{"compound": "PbPtSe", "space_group": "Pca2₁, orthorhombic", "method": "r²SCAN+rVV10", "atomic volume [A^3/atom]": 22}
{"compound": "BaSrFe₂O₆", "space_group": "R-3m, rhombohedral", "method": "PBE+U", "atomic volume [A^3/atom]": 13}
{"compound": "Ca₄Se₃Cl₂", "space_group": "C2/m, monoclinic", "method": "r²SCAN+rVV10", "atomic volume [A^3/atom]": 28}
{"compound": "TiNbS₄", "space_group": "C2/m, monoclinic", "method": "r²SCAN+rVV10", "atomic volume [A^3/atom]": 19}
{"compound": "Mn₃NiPd₂", "space_group": "P4/mmm, tetragonal", "method": "PBE", "atomic volume [A^3/atom]": 14}
{"compound": "LiNdO2", "space_group": "I-4m2", "method": "r²SCAN", "atomic volume [A^3/atom]": 12}
{"compound": "K2Mn4As3F", "space_group": "I-4m2", "method": "r²SCAN+rVV10", "atomic volume [A^3/atom]": 22}
{"compound": "CeCoSi₂", "space_group": "Cmcm, orthorhombic", "method": "r²SCAN", "atomic volume [A^3/atom]": 17}
{"compound": "PtRh₂O₄", "space_group": "Pm, monoclinic", "method": "r²SCAN", "atomic volume [A^3/atom]": 11}
{"compound": "Na₃Rh₄Si₄", "space_group": "I-43m, cubic", "method": "r²SCAN", "atomic volume [A^3/atom]": 18}
{"compound": "Ba₂AuP", "space_group": "Fd-3m, cubic", "method": "r²SCAN", "atomic volume [A^3/atom]": 37}
{"compound": "LaHfSbO₆", "space_group": "P6₃22, hexagonal", "method": "r²SCAN", "atomic volume [A^3/atom]": 14}